Calculated properties

We ran PBE on a CrAu$_{4}$(110) slab (space group #87) (film 9.2 angstroms in thickness) and found that its mean distance to the nearest neighbour is 2.806 Å, its distance between the film's outermost nuclei is 8.021 Å and its shortest distance between two atoms is 2.763 Å.
We ran PBE on $\mathrm{Hf_{i}}^{×}$ in YHfZr$_{2}$ (space group #156) (48 atoms/cell) and found that its largest shift of a host atom is 2.409 Å.